According to r²SCAN+rVV10, Sn4Zn4Te3Se5 (Cmm2) (Cmm2 order with 25% unlike pairs) has a V/N of 28.2 Å^3/atom. At the HSE06 level, CsHgNO₃Cl₂ (P6₃/mmc) (ε_biax = +1% in the (101̄0) plane) shows a V/N of 24.1 Å^3/atom. At the PBEsol level, GeSnSTe (P2/m) shows a V/N of 24.8 Å^3/atom. According to PET-OMat-S (machine-learned potential), Mo₃Si₄C₇ (R3m) (at 7.5 GPa) has a V/N of 11.0 Å^3/atom.